We ran rVV10 on Pb₄SO₃ in Pm, #6 (remark: doubtful: the cell and its end members may not have kept one structure) and found that its excess enthalpy over a mechanical mixture of Pbcm PbO and Pbcm PbS is 152.6 meV atom⁻¹.